Simulation summary

crystal  system  method  remark  result
a-SiO2 with 4.1 F atoms/nm²  etch step (*O)SiF3 + HF(g) → *OH + SiF4(g) (HF breaking the last Si-O back bond; once the site has reacted with 2 HF), initial d(Si-F) = 1.56, 1.57, 1.57 Å and d(Si-O) = 1.60 Å at the reacting Si, 1.60 Å bond broken, cell area 1.45 nm²  HSE06-D3(BJ)//r²SCAN+rVV10 with a CCSD(T) cluster correction  r2SCAN+rVV10 missed its lab check on barriers; one patch of a glass that a learned potential made; one site of one small amorphous model; the surface is metastable, as it has a lower form  forward barrier from the adsorbed state 1.30 eV; transition state energy ETS referenced to the free reactants 0.97 eV; transition-state energy relative to the adsorbed products 1.28 eV
the aqueous cleavage of the Si-C bond of SiF3-CH2Si(OH)3 (a cluster model of SiC or SiCO) by F⁻  3 further explicit waters, etchant at 1 mol/L, associative path  ωB97M-V/C-PCM//B3LYP-D4  this method missed its lab check  free energy of the pre-reaction complex with respect to the isolated reactants at 25 °C 10.2 kJ/mol; Gibbs free energy of the first transition state (Si-O bond formation and H transfer) relative to the separated reactants at 25 °C 33.4 kJ/mol; Gibbs energy change from the separated reactants to the first intermediate (adduct) at 25 °C 1.3 kJ/mol; relative free energy ΔG of transition state 2 (Si–F bond making accompanied by 3 H transfers) at 25 °C with the separated reactants taken as zero 54.2 kJ/mol; relative free energy at 25 °C of the adduct formed as the second intermediate, with the sum of the isolated reactants set to zero -0.5 kJ/mol; relative Gibbs free energy G_rel of TS3 versus separated reactants, Si-C bond breaking and H transfer, 25 °C 97.3 kJ/mol